Calculated properties

Within r²SCAN+rVV10, the (110) monoclinic Nb3K2Br9 surface in C2/m, #12 is found to have a surface energy of 0.2 J/m2.

Within r2SCAN, the (101) triclinic Mo2Sr5N7 surface in P-1, #2 is found to have a surface energy of 0.8 J/m2.

triclinic AgSi29N40 in P1, #1 was studied in HSEsol, where its crystallographic density Dx equals 3.39 g/cm^3 and its energy relative to the most stable decomposition products equals 119 meV per atom.

the (100) orthorhombic CoTmC2 surface in Amm2, #38 was studied in r2SCAN (remark: on (100), with the saddle 0.56 eV below the gas), where its Ea(NH3(g) dissociative adsorption, r2SCAN) equals 0.00 eV.

the (10-12) hexagonal GaPtMn surface in P6_3/mmc, #194 was studied in r2SCAN, where its surface energy equals 1.3 J/m2.

Within a search for hops corrected in HSE06 (with a learned potential, which alone relaxed some or all structures), ilmenite-type TiMgO3 (ion: Cu, by: interstitial, directions: 1) is found to have a copper interstitial migration energy along the most favorable pathway (HSE06) of 1.69 eV.

Within r²SCAN, with the LDA for the positron, La6Ir3Pt in P21/m is found to have a perfect-crystal positron annihilation lifetime of 230 ps.

Within r²SCAN+U+rVV10, the (110) normal spinel Ga2CoO4 surface is found to have a surface energy of 2.0 J/m2.

tetragonal ZnRh23Nb8 in P4/mmm, #123 was studied in r2SCAN, where its crystallographic density Dx equals 11.40 g/cm^3, its energy relative to the most stable decomposition products equals 20 meV per atom, its cohesive energy equals 6.13 eV/atom and its N(EF) equals 0.64 per eV per atom.

In experiments on AlPO4 (berlinite, P3121), the density is 2.58 g/cm³. Within r2SCAN, tetragonal AlPO4 in I-4, #82 is found to have a crystallographic density Dx of 2.19 g/cm^3, an energy relative to the most stable decomposition products of 7 meV per atom and a cohesive energy of 5.91 eV/atom.

Mg2Sn2SbP3 in C2 was studied in G0W0 with spin-orbit coupling, where its calculated VBM–CBM gap equals 1.7 eV.

trigonal WInO4 in P-3m1, #164 was studied in r2SCAN, where its calculated smallest valence-to-conduction band separation at the same k-point equals 4.14 eV.